DFT results

crystal  symmetry  case  functional  remark  ΔE<sub>f</sub> [eV]
Zr<sub>3</sub>RhCu<sub>2</sub>Al<sub>3</sub>  P31m, #157  neutral V<sub>Zr</sub>, 27-atom cell, chemical potentials of the pure elements  HSE06  doubtful: it includes the strain energy of another functional's geometry  3.93